DFT results

- C24H26N6O4 (space group P-1): r2SCAN+rVV10 ΔE(VB1–VB2) 0.60 eV
- metaarsenous acid (space group Pna2_1): r2SCAN+rVV10 ΔE(VB1–VB2) 0.11 eV
- CuInAl4S8 (space group R3m): r²SCAN ΔE(VB1–VB2) 0.00 eV
- SrCaTi2O6 (space group Cmcm): r²SCAN ΔE(VB1–VB2) 0.03 eV
- Ca8Bi4H2O (space group I4/mmm): r2SCAN+rVV10 ΔE(VB1–VB2) 0.08 eV
- BaAgScS3 (space group Cmcm): r²SCAN ΔE(VB1–VB2) 0.05 eV
- C21H15BrN2S (space group P-1): r2SCAN+rVV10 ΔE(VB1–VB2) 0.01 eV
- Na2Ag2CdBr6 (space group C2/m): r2SCAN+rVV10 ΔE(VB1–VB2) 0.02 eV
- silica (space group Ima2): r²SCAN ΔE(VB1–VB2) 0.00 eV
- CsBaCuBr4 (space group P2_1/m): r2SCAN+rVV10 ΔE(VB1–VB2) 0.00 eV
- C2H8N2 (space group P2_1/c): r2SCAN+rVV10 ΔE(VB1–VB2) 0.34 eV
- zinc selenide: r²SCAN ΔE(VB1–VB2) 0.00 eV
- Cs2BaIn2Br6 (space group C2/m): r2SCAN+rVV10 ΔE(VB1–VB2) 0.79 eV
- MgBr2·6H2O (space group C2/m): r2SCAN+rVV10 ΔE(VB1–VB2) 0.21 eV
- sulfur (space group P3_221): r2SCAN+rVV10 ΔE(VB1–VB2) 0.25 eV
- AsPO5 (space group P2_12_12_1): r²SCAN ΔE(VB1–VB2) 0.00 eV
- PbCdGeO5 (space group C2/c): r²SCAN ΔE(VB1–VB2) 0.03 eV
- Rb4SrCd3F12 (space group Im-3m): r²SCAN ΔE(VB1–VB2) 0.41 eV
- LaBiO4 (space group I41/a): r²SCAN ΔE(VB1–VB2) 0.00 eV
- K3DyHo2O6 (space group C2/m): r²SCAN ΔE(VB1–VB2) 0.00 eV
- Li4PmHo3Se8 (space group R-3m): r²SCAN ΔE(VB1–VB2) 0.03 eV
- Cs3Pm2AcTe6 (space group C2/m): r2SCAN+rVV10 ΔE(VB1–VB2) 0.00 eV
- Tl2SeS2 (space group Cmc2_1): r2SCAN+rVV10 ΔE(VB1–VB2) 0.00 eV
- KAgYBr5 (space group C2/c): r2SCAN+rVV10 ΔE(VB1–VB2) 0.06 eV